Computed values

According to r²SCAN on r²SCAN+rVV10 geometries, an I atom (bonded to Zr of the surface) of intact adsorbed SiH2I2 on bare (-111) surface of monoclinic ZrO2 (coverage 0.75 × 10¹⁴ cm⁻²) (remark: partly dissociated, with a bond stretched by over 18%; at best metastable, as a reacted form is lower) has an atoms-in-molecules (AIM) charge on I in the ground state of -0.60 e, an I Bader charge (core-hole state, incl. hole charge) of 0.07 e and an adsorbate Bader electron gain in the core-hole state (overstates charge transfer) of 0.25.
According to r2SCAN meta-GGA, I trapped at a vacancy of Ni in AlNi3 in Pm-3m (I coordinated by 11 Ni and 1 Al, one Al displaced from its lattice site onto the Ni sublattice) (remark: run without spin, though r2SCAN would give the crystal moments) has a partial charge on iodine from Bader analysis of -0.08 e and an I Bader volume of 17.4 Å³.
According to r²SCAN on r²SCAN+rVV10 geometries, an I atom (bonded to Ti, and to Ir of the surface) of intact adsorbed TiI4 on Ir(111) surface with a 1/4 ML (2×2) oxygen overlayer in fcc hollow sites (coverage 0.98 × 10¹⁴ cm⁻²) (remark: at best metastable, as a reacted form is lower; a bond of the surface opens) has an atoms-in-molecules (AIM) charge on I in the ground state of -0.22 e, an I Bader charge (core-hole state, incl. hole charge) of 0.11 e and an adsorbate Bader electron gain in the core-hole state (overstates charge transfer) of 0.80.
At the r²SCAN on r²SCAN+rVV10 geometries level, an I atom (bonded to Hf, and to Ni of the surface; one of 2 alike) of intact adsorbed HfI4 on pristine NiSi(010) in the Pnma setting with b as the smallest lattice parameter (coverage 0.89 × 10¹⁴ cm⁻²) (remark: the thin slab distorts; the surface is metastable, as it has a lower form; partly dissociated, with a bond stretched by over 18%; at best metastable, as a reacted form is lower) shows an atoms-in-molecules (AIM) charge on I in the ground state of -0.46 e, an I Bader charge (core-hole state, incl. hole charge) of 0.01 e and an adsorbate Bader electron gain in the core-hole state (overstates charge transfer) of 0.70.